DFT results

DFT-LDA run on PbIn₂ZrO₆ in R32 (remark: doubtful: it includes the strain energy of another functional's geometry) finished: formation energy from the elements = -2.19 eV atom⁻¹
DFT (PBE) run on SrCaMn₂Bi₄ in P4mm (remark: not the ground state) finished: formation energy from the elements = -0.25 eV atom⁻¹
r2SCAN meta-GGA run on iron disilicide in P4/mmm (remark: doubtful: it includes the strain energy of another functional's geometry) finished: formation energy from the elements = -0.18 eV atom⁻¹; vs experimental value: formation enthalpy = -77.8 kJ/mol, or -0.269 eV/atom (tetragonal)
DFT (PBEsol) run on IrPtAl2 in P4/mmm finished: formation energy from the elements = -0.92 eV atom⁻¹
r2SCAN meta-GGA run on ScMn₅Sn₂C₂ in I4/mmm (remark: doubtful: it includes the strain energy of another functional's geometry) finished: formation energy from the elements = -0.20 eV atom⁻¹
r2SCAN meta-GGA run on Cd₅Hg₂S₇ in R3m (remark: doubtful: it includes the strain energy of another functional's geometry) finished: formation energy from the elements = -0.62 eV atom⁻¹
DFT (PBEsol) run on Ge5Si3 in P3m1 finished: formation energy from the elements = 0.02 eV atom⁻¹
r2SCAN meta-GGA run on scandium orthoaluminate in I4/mcm finished: formation energy from the elements = -3.39 eV atom⁻¹
rev-vdW-DF2 run on Y₂Sc₃AlN₆ in Cm (remark: doubtful: it includes the strain energy of another functional's geometry) finished: formation energy from the elements = -1.82 eV atom⁻¹
PW91 run on Ga₂AlN₃ in P3m1, P3m1 chemical order, 33% hetero-pairs (remark: doubtful: it includes the strain energy of another functional's geometry) finished: formation energy from the elements = -0.71 eV atom⁻¹
DFT (PBE) run on NbMoSSe₃ in P3m1 (remark: doubtful: it includes the strain energy of another functional's geometry) finished: formation energy from the elements = -0.79 eV atom⁻¹
SevenNet-l3i5 (machine-learned potential) run on KLaTi₂O₆ in P4/mmm finished: formation energy from the elements = -3.06 eV atom⁻¹
DFT (PBEsol) run on Ni₃Cu₃Sb₂ in P4̄m2 finished: formation energy from the elements = -0.02 eV atom⁻¹
r2SCAN+rVV10 run on MoReS₄ in Cm (remark: doubtful: it includes the strain energy of another functional's geometry) finished: formation energy from the elements = -0.74 eV atom⁻¹
SevenNet-l3i5 (machine-learned potential) run on AgCuHgI₄ in P222 finished: formation energy from the elements = -0.37 eV atom⁻¹
DFT-LDA run on RuCo₄Ni₂ in Cm (remark: doubtful: it includes the strain energy of another functional's geometry) finished: formation energy from the elements = 0.09 eV atom⁻¹